First-principles data

compound; case; theory; remark; smallest bond length d(Mo–Mo) [Å]; max. Mo-Mo bond distance [Å]; bond length between surface Mo and adsorbate F [Å]
bare Mo(110) slab; "surface Mo atom (bonded to 10 Mo, and to F of the adsorbate; level with the adsorbate-free surface's top heavy atom; one of 8 alike) beside the adsorbed product of the step WF5* → WF4* + F* (earlier: WF6 dissociates at its bond to F), coverage 0.89 per nm²"; r²SCAN+rVV10; the product may have lower forms; 2.55; 3.19; 2.10